An O atom (neighbours Ga at 1.83 Å (which has 4 O), Zn at 1.89 Å (4 O), Ga at 2.00 Å (4 O), In at 2.65 Å (6 O); 2.06 Å from the defect) at an O vacancy (charge +2; the missing O was bonded to 2 Ga and 1 Zn; nearest metals Ga at 1.9 Å, Zn at 1.9 Å, Ga at 2.0 Å, Zn at 3.2 Å and Zn at 3.3 Å) in amorphous InGaZnO4 (cooled at 3 K/ps) was studied in DFT (r2SCAN) (remark: not checked against measurements; a learned potential made the glass; without the cell's charged background, about 0.2 eV higher per unit of positive charge; with the core hole its sign may differ), where its initial-state oxygen 1s core-electron binding energy minus its mean value in the film without defects equals 0.47 eV and its initial-state oxygen 1s core-electron binding energy minus that of the same atom without the defect equals 0.60 eV.